Simulation summary

Calculations on the dissociative attachment process e + AsFCl2 → Cl⁻ + AsFCl in the gas phase with B2GP-PLYP-D3(BJ)//ωB97X-D3(BJ) (remark: not checked against measurements) yield a thermochemical threshold energy at 0 K of -0.26 eV.